| Formula | Case | Method | Remark | Result |
|---|---|---|---|---|
| F-43m phase of BAs with Ge-for-As substitution at 3.12% of the As positions (doping level 1.1×10²¹ cm⁻³) | periodic array of neutral dopants, at the undoped r2SCAN lattice, no spin-orbit coupling | TASK on r2SCAN geometries | the same calculation in HSE06 missed its lab check | computed change in E_g on adding as many holes to the undoped host in jellium 0.020 eV; Drude effective mass of the pure host with as many valence-band holes on a homogeneous negative background 0.312 m₀; unscreened plasma frequency ħω_p (undoped host, same hole density, compensating jellium) 2.25 eV |
| InGaZnO4:F (R3m) at a doping concentration of 4.9×10²⁰ cm⁻³ (1% of O replaced) | crystal with Ga and Zn in separate layers, periodic array of neutral dopants, site beside 1 Ga and 3 Zn, at the undoped r2SCAN lattice, site symmetry 3m, no spin-orbit coupling | TASK on r2SCAN geometries | the same calculation in HSE06 missed its lab check; another form is close in energy, and other methods may prefer it | computed carrier-induced bandgap shift at matched electron density (undoped host, uniform neutralising background) -0.011 eV; increase in the absorption threshold energy on adding the same number of electrons to the undoped host in jellium 0.714 eV; optical effective mass m*_opt of the dopant-free host with as many extra electrons and a uniform neutralizing background 0.367 m₀; unscreened plasma energy ħω_p of the undoped host at the same electron density in jellium 1.36 eV |